| crystal | symmetry | theory | result |
|---|---|---|---|
| tetragonal AsLaSb | P4/nmm | PET-OMat-S (machine-learned potential) | Γ-point frequency of the computational cell's topmost phonon branch 141.1 1/cm |
| NaHSe | Ama2 | optB88-vdW | Γ-point frequency of the computational cell's topmost phonon branch 2212 1/cm; energy relative to the P4/nmm phase -18.91 meV per atom |
| monoclinic CdNa<sub>2</sub>S<sub>3</sub>SeSi | P2 | PET-OMat-S (machine-learned potential) | Γ-point frequency of the computational cell's topmost phonon branch 505.9 1/cm; energy per atom referenced to the Cm atomic arrangement -0.539 meV per atom |
| tetragonal Ca<sub>2</sub>HfO<sub>6</sub>Ti | P4/mcc | MACE-MPA-0+D3(BJ) (machine-learned potential) | Γ-point frequency of the computational cell's topmost phonon branch 915.2 1/cm; energy per atom referenced to the I4/m atomic arrangement 10.63 meV per atom |